Compound & Space group & Case & Functional & Lowest optical phonon at the zone centre (negative if imaginary) [cm⁻¹] & Mean electronic relative permittivity & Long-wavelength refractive index (mean over directions) & Birefringence (extraordinary less ordinary index) \\
\hline
KAuC2 & P42/mmc & -2.4% biaxial strain in the (001) plane & r2SCAN & 25.54 & 4.227 & 2.056 & -0.468 \\